We ran r²SCAN on the hydrogen-boron pair (H_i–B_Si) in zinc-blende silicon carbide (lowest-energy structure taken separately for each charge) (remark: not checked against measurements) and found that its relaxation volume (charge 0) is -1.4 Å³, its slope of the formation energy with tensile biaxial strain in the (001) plane (charge 0) is 26 meV/%, its slope of the formation energy with tensile strain under uniaxial stress along [110] (charge 0, minimum over orientations) is -44 meV/% and its slope of the formation energy with tensile strain under uniaxial stress along [110] (charge 0, maximum over orientations) is 72 meV/%.
When the fluorine-vacancy pair (F_i–V_Ge) in zinc-blende Si0.5Ge0.5 (an ordered alloy, charge -1, spin 1, about Cs symmetry, nucleus: Si with 4 Ge at 2.40 to 2.41 Å, 2.41 Å from the atom with the most spin, mean of 2 alike) is calculated with r2SCAN on HSE06 geometries, the net spin on the atom (in its Voronoi cell) is 0.051 electrons.